Q: What does rev-vdW-DF2 give for the CH3CCC adsorbate on the Co/Si-terminated CoSi2(110) facet?
A: The sum of net atomic Bader charges over the adsorbate is -1.60 e, the work function change upon adsorption at one adsorbate per 1.21 nm² is -0.24 eV and the maximum harmonic vibrational wavenumber of the adsorbate is 3018 1/cm.

Q: What does r²SCAN give for P on N's site at the prismatic stacking fault on (11-20) in AlN (space group P63mc, hexagonal) (R = 1/2[1-101], q = 0)?
A: The Q_Bader(P), site nearest the fault plane is -2.36 e, the nearest-neighbor distance of P on the site nearest the fault plane is 2.169 Å, the QTAIM charge of P at a site remote from the fault is -2.37 e, the nearest-neighbor distance of P far from the fault is 2.184 Å and the relaxation volume Ω_rel in the bulk-like region distant from the fault is 15.4 Å³.

Q: What does CCSD(T)//ωB97X-D3(BJ) give for the gas-phase dissociation Sb2 → Sb + Sb (parent molecule: diantimony) (remark: not checked against measurements)?
A: The bond dissociation energy D_0 is 2.60 eV.

Q: What does r²SCAN give for an O atom (bonded to 2 Ga and 1 Zn; 3.20 Å from the defect) at an O vacancy holding one H (charge +1; as H on metal; the missing O was bonded to 1 In, 1 Ga and 2 Zn; nearest metals Ga at 1.9 Å, Zn at 2.0 Å, In at 2.3 Å, Zn at 2.6 Å and Ga at 3.5 Å) in amorphous InGaZnO4 with a low mass density of 5.53 g cm⁻³ (remark: such values missed their lab check; a learned potential made the glass)?
A: The ¹⁷O quadrupolar coupling constant C_Q is 4.94 MHz and the electric-field-gradient (EFG) asymmetry η is 0.62.

Q: What does ωB97X-D3(BJ) give for gaseous OsBr2 (name: osmium dibromide)?
A: The q_Hirshfeld(Os) is 0.30 e, the Hirshfeld charge on each Br atom is -0.15 e, the Hirshfeld spin on Os is 3.46 and the Hirshfeld spin population per Br atom is 0.27.

Q: What does rev-vdW-DF2 give for the reaction Mo((CH3)3CN)2(N(CH3)2)2* → Mo((CH3)3CN)2(N(CH3)2)* + N(CH3)2* on Mo(110) precovered with 3.4 C2H5 per nm² (1.75 nm² cell) (remark: this method missed its lab check on clean surfaces' barriers; the barrier may be too high, as the path starts above the reactants' lowest state)?
A: The E_a,app (from the gas-phase reactant) is -1.79 eV and the E_TS(covered) − E_TS(clean), both relative to the gas phase is 2.17 eV.

Q: What does transition-state theory with Eckart tunneling on ωB97M-V//ωB97X-D3(BJ) give for the gas-phase reaction Hf(CH3O)3Cp + SiH(NH2)3 → HfH(CH3O)3 + Si(NH2)3(cyclo[CHCHCHCHCH]) (second reactant: a molecular model of a hydride on nitride; surface modeled: silicon nitride) (remark: not checked against measurements; another of the model's groups binds in the highest saddle, which may lie too low)?
A: The base-10 logarithm of the high-pressure-limit probability of reaction per collision at 100 °C is -21.5, the base-10 logarithm of the high-pressure-limit probability of reaction per collision at 200 °C is -18.5, the base-10 logarithm of the high-pressure-limit probability of reaction per collision at 300 °C is -16.5 and the base-10 logarithm of the high-pressure-limit probability of reaction per collision at 400 °C is -15.2.

Task: estimate the PBEsol on r²SCAN geometries result for Os on Cu's site at the intrinsic stacking fault on (111) in Cu (space group Fm-3m, cubic) (remark: not checked against measurements).
Answer: E_seg at the site nearest the fault plane, negative for binding 0.043 eV and segregation energy at the lowest-energy site near the fault (negative = bound) -0.017 eV

Task: estimate the r²SCAN+rVV10 result for 2L MoSSe (SeMoS–SMoSe, AbA BcB stacking) (stacking written from the bottom layer up, anion sites capitalized) (remark: not checked against measurements).
Answer: VB edge position at Γ relative to E_vac on the upper side -4.907 eV, layer 1 contribution to the VBM (layers counted from the bottom) 47 %, layer 2 contribution to the VBM (layers counted from the bottom) 53 %, CBM at K vs. vacuum (top surface) -3.897 eV, layer-resolved CBM weight (layer 1, numbered bottom to top) 100 % and layer-resolved CBM weight (layer 2, numbered bottom to top) 0.00 %

Task: estimate the HISS result for N on O's site in amorphous Ga-Zn oxide (Ga:Zn = 5:1) (at an O site originally bonded to Ga at 1.84 Å, Ga at 1.86 Å, Zn at 2.03 Å, Fermi level at the conduction band minimum, against ½N2 and ½O2) (remark: a learned potential made the glass; not checked against measurements, and a related check on crystals missed; one site in one model).
Answer: E^f (q = +1) 7.13 eV and E^f (q = -1) 2.68 eV

Task: estimate the ωB97M-V//ωB97X-D3(BJ) result for gas-phase bond cleavage in WOF2⁻ yielding WOF + F⁻ (remark: not checked against measurements).
Answer: dissociation energy D_0 4.38 eV

Task: estimate the r²SCAN result for O_i in a-Ga2O3 (net charge -1, O-Ga bond distances: 1.82/1.98/1.99 Å) (remark: a learned potential made the glass; a lower form of another sort isn't counted).
Answer: Bader charge on that O atom -1.16 e